Simulation summary

According to GFN1-xTB (tight binding), InGaAsP (space group #115) ([001] axis strained uniaxially by -0.75%) has an energy relative to the unstrained cell of 0.218 meV/atom and a uniaxial stress, positive in tension of -0.377 GPa.

At the optB86b-vdW level, AlBNP (space group #25) (+2.4% [001] uniaxial strain, lateral dimensions fixed) shows a density of states within about 0.2 eV of the Fermi level of 0.182 states/eV per atom and a mean Fermi velocity of 7.877 10⁵ m/s.

According to HISS, InGaSSe2 (space group Cc) has a theoretical smallest direct gap of 2.527 eV.

According to r2SCAN+D3(BJ), Sn3SSe3Te2 (space group #156) has a density of states within about 0.2 eV of the Fermi level of 0.198 states/eV per atom.

At the r2SCAN+D3(BJ) level, AuCdI3 (space group #12) (remark: without LO-TO splitting) shows a highest zone-center phonon of 143 cm-1.

According to r2SCAN+rVV10, BN (space group P-6m2) has a lowest optical phonon at the zone centre (negative if imaginary) of 53.92 cm⁻¹.

At the HSE06 level, ScHfRuFe (space group #216) (remark: without LO-TO splitting) shows a highest zone-center phonon of 274 cm-1.

At the v2-sregTM level, PbMgZn2Se2Te2 (space group #8) (remark: doubtful) shows an electron effective mass of 0.67 m_e.

According to PBEsol+DMFT, Ni7Ge (space group #225) (under biaxial strain of +3.6% in the (001) plane) has a largest lasting moment of a d shell in the paramagnet of 0.309 μB, a largest instantaneous moment of a d shell of 1.045 μB and a mass enhancement of the quasiparticles of 2.045.

At the SevenNet-0 (machine-learned potential) level, NbMoSi4 (space group #123) shows a volume of 14 Å³/atom.

According to HSE06+D3, ScSeF (space group C2/m) (+2.25% biaxial strain in the (001) plane, other dimensions held) has a lowest optical phonon at the zone centre (negative if imaginary) of 84.21 cm⁻¹.

At the HSE12 level, Cd2La2CuAgP4 (space group #8) shows a theoretical band gap of 1.1 eV.